Computed values

[r2SCAN meta-GGA] TiMnFeAl (space group F-43m): E_form = -0.31 eV/atom
[r2SCAN+U] Li9Fe6Cr(PO4)8 (space group Pm), element: Li: average binding energy of lithium to the host lattice = 4.08 eV, average open-circuit voltage (OCV) for full lithium removal = 4.08 V, Li-induced volumetric strain with respect to the empty framework = 5.6 %, energy above the convex hull of competing phases for the host emptied of all lithium = 83 meV atom⁻¹, energy per unit mass of cathode active material vs. Li = 815 Wh/kg
[r2SCAN meta-GGA] TiMn2Rh (space group P4/mmm): magnetization M = 0.00 Bohr magnetons per atom
[r2SCAN, by a search for non-collinear orders] CaMn3O4 (space group Pmn2_1): net magnetic moment (non-collinear calculation) = 0.37 μB per formula unit